With r2SCAN meta-GGA, we obtain for Au-197 Moessbauer spectrometry of AuCa₄ (Fdd2, #43) an electric quadrupole splitting at the gold nucleus of 0.34 mm/s, an EFG tensor eigenvalue Vzz for Au of 3.18 ×10²¹ V/m² and a η of the EFG at Au of 0.19.
Calculations on MgPdPt (P63/mmc) with r2SCAN meta-GGA yield an EFG tensor eigenvalue Vzz for Pt of -6.79 ×10²¹ V/m² and a η of the EFG at Pt of 0.00.
With r2SCAN+rVV10, we obtain for an Ir(001) coating on α-cristobalite-type SiO₂(111) (remark: this method failed a lab check: a work of adhesion's change between two substrates) an interface separation energy of 0.31 J/m², a min(W_sep, 2γ_metal) of 0.31 J/m² and a wetting angle of 156 °.
With r2SCAN with HSE06 band edges, we obtain for a Ti interstitial (Tiᵢ) in O₄Sn₂Ti (P4₂/mbc, #135) (in the growth regime where the defect forms most readily) a defect formation energy ΔHD,q (q = +4, EF = EV) of -0.67 eV and a defect formation energy ΔHD,q (q = +3, EF = EV) of 0.73 eV.
Calculations on Br₂F₄MoRb₂ (I4/mmm, #139) with r2SCAN with spin–orbit coupling yield a mL(Mo) with spins along the c direction of -0.005 Bohr magnetons, a mL(Br) with spins along the c direction of 0.002 Bohr magnetons, an orbital moment μL of Mo for spins parallel to the a axis of -0.085 Bohr magnetons and an orbital moment μL of Br for spins parallel to the a axis of 0.002 Bohr magnetons.
Calculations on Al₅HfIr₆ (Immm, #71) with r2SCAN meta-GGA yield an EFG tensor eigenvalue Vzz for Hf of 1.45 ×10²¹ V/m², a η of the EFG at Hf of 0.76, a magnitude of e²qQ/h at the Hf site of 119 MHz and a highest Hf NQR frequency of 23.9 MHz.
Calculations on interstitial F in VOF3 (P21/c) (in equilibrium with the phases into which the crystal would decompose) with r2SCAN+rVV10 with HSE06 band edges yield a defect formation energy ΔHD,q (q = +1, EF = EV) of 0.67 eV.
With r2SCAN meta-GGA, we obtain for Ni₅PtSc₆ (Cmmm, #65) an EFG tensor eigenvalue Vzz for Pt of -1.56 ×10²¹ V/m² and a η of the EFG at Pt of 0.38.
Calculations on Al incorporated on the Ti sublattice (Al_Ti) in F₅LiTi (C2/c, #15) (in the growth regime where the defect forms most readily) with r2SCAN with HSE06 band edges (remark: further charges may be stable) yield a midgap formation energy of 0.78 eV.
Calculations on CsSrMnI6 (P1) with r2SCAN+U+rVV10 yield a magnitude of the spin contribution to the manganese magnetic moment in the presence of SOC of 4.52 Bohr magnetons.
Calculations on free holes in BaO₃PdSr (C2/m, #12) with HSE06 with spin–orbit coupling yield a thermopower S with 1e+18 carriers/cm³ at 600 K of 776 μV K⁻¹, a thermopower S with 1e+19 carriers/cm³ at 600 K of 578 μV K⁻¹, a thermopower S with 1e+20 carriers/cm³ at 600 K of 380 μV K⁻¹ and a thermopower S with 1e+21 carriers/cm³ at 600 K of 181 μV K⁻¹.
With r2SCAN meta-GGA, we obtain for BiGa₆In₁₂ (P1̄, #2) a hull distance of 63 meV/atom.
Calculations on Ag₂HgS₄Sn (I4̄2m, #121) with GW (G0W0 from HSE06) yield a calculated E_gap of 1.36 eV. As measured, Ag2HgS4Sn (orthorhombic) has a band gap of 1.38 eV (298 K).
Calculations on IrO₆W (P2₁/c, #14) with r2SCAN meta-GGA yield an EFG tensor eigenvalue Vzz for Ir of -0.60 ×10²¹ V/m², a η of the EFG at Ir of 0.72, a magnitude of e²qQ/h at the Ir site of 11.7 MHz and a highest Ir NQR frequency of 6.36 MHz.
Calculations on InMg₂Sr₆ (Fmmm, #69) with r2SCAN meta-GGA yield a magnitude of e²qQ/h at the In site of 12.8 MHz and a highest In NQR frequency of 2.12 MHz.
Calculations on CaFeO₆Po (P3̄1c, #163) with r2SCAN+U shifted to the HSE06 gap yield a photon energy hν at the 10 per micron onset of direct absorption of 2.28 eV.
Calculations on C₂₀H₁₈N₄ (P1̄, #2) with r2SCAN+rVV10 shifted to the HSE06 gap yield a V-number of 7.1.
Calculations on a cubic CsPbF₃(110)/rhombohedral GaBO₃(101̄4) heterostructure with r2SCAN+rVV10 with HSE06 band edges (remark: this method missed its lab check) yield a CBM of the film relative to the substrate of -1.07 eV.
Calculations on MnNiPt₆ (P4/mmm, #123) with r2SCAN meta-GGA yield a magnitude of e²qQ/h at the Ni site of 31.3 MHz and a highest Ni NQR frequency of 15.6 MHz.
Calculations on Cs2Sc7CCl18 (R-3) with HSE06 hybrid DFT yield a maximum absolute site-projected moment within Sc spheres of 0.14 Bohr magnetons.
With r2SCAN meta-GGA, we obtain for AgBa₆Pd (P3̄1c, #163) an EFG tensor eigenvalue Vzz for Ba of -7.26 ×10²¹ V/m², a η of the EFG at Ba of 0.30, a magnitude of e²qQ/h at the Ba site of 41.4 MHz, a highest Ba NQR frequency of 21.0 MHz, an EFG tensor eigenvalue Vzz for Pd of 0.30 ×10²¹ V/m² and a η of the EFG at Pd of 0.00.
Calculations on Mn incorporated on the Ga sublattice (Mn_Ga) in Ag₂GaInSe₄ (I4̄, #82) with r2SCAN+rVV10 with HSE06 band edges (remark: further charges may be stable) yield a charge-state transition level (1−/0) referenced to the VBM of 0.57 eV and a charge-state transition level (1−/0) under the CBM of 0.62 eV.
Calculations on Eu₂HoO₆Ta (P2₁/c, #14) with r2SCAN meta-GGA (remark: 4f levels left out) yield a formation energy with SOC of -3.461 eV per atom.
With r2SCAN meta-GGA, we obtain for GaIn₄Sn₂ (R3̄m, #166) a hull distance of 86 meV/atom.
With r2SCAN with spin–orbit coupling, we obtain for CdF₆SnV (P3̄1c, #163) an E_MCA of 0.0064 meV per magnetic atom.
With r2SCAN with spin–orbit coupling, we obtain for Hf3CoRh2 (P4/mmm) a magnetocrystalline anisotropy constant of 0.025 MJ/m³ and an E_MCA of 0.016 meV per magnetic atom.
With r2SCAN meta-GGA, we obtain for a film of amorphous Mg₂Nb₂O₇ on GaAs (remark: a learned potential made the glass; this method failed its lab check) an insulator density of 3.827 g cm⁻³ and an insulator's high-frequency relative permittivity ε∞ of 3.555.
With r2SCAN meta-GGA, we obtain for Ba3Ru2TaO9 (P63/mmc) a Curie temperature (Tc) of 39 K, a TMF of 55 K, a TCW of 55 K and a magnon energy bandwidth of 77 meV.
Calculations on AuBiSnTe₃ (P2₁/m, #11) with r2SCAN+rVV10 yield a magnitude of e²qQ/h at the Au site of 123 MHz and a highest Au NQR frequency of 66.1 MHz.
With r2SCAN meta-GGA, we obtain for Pt2CuSi4 (R-3m) an EFG tensor eigenvalue Vzz for Pt of 1.88 ×10²¹ V/m² and a η of the EFG at Pt of 0.00.
Calculations on Mn₃Ni₂Y (Amm2, #38) with r2SCAN meta-GGA yield an incompressibility of 97 GPa.
With r2SCAN meta-GGA, we obtain for Ag₂CLa₄ (C2/m, #12) a worst-axis ρ0λ of 41.0 ×10⁻¹⁶ Ω m².